First-principles data

crystal & symmetry & system & method & remark & formation energy E_f [eV] \\
\hline
Hf₈Ga₂C₃N₃ & P3̄m1 & neutral nitrogen monovacancy (site 2 of 2), relative to the pure elements, supercell of 48 atoms & BLYP & doubtful: it includes the strain energy of another functional's geometry & 4.29 \\
ScInGaN3 & Cm & neutral Sc-on-Ga antisite (site 1 of 2), 36-atom cell, from the pure elements & r2SCAN & - & -2.82 \\
VMoPt₁₄ & P4/mmm & neutral platinum monovacancy (site 1 of 5), relative to the pure elements, supercell of 32 atoms & r2SCAN+rVV10 & doubtful: it includes the strain energy of another functional's geometry & 1.22 \\
Ti₃RuPd₄ & P4/mmm & neutral antisite titanium on the ruthenium sublattice, relative to the pure elements, supercell of 32 atoms & PBEsol & - & 1.26 \\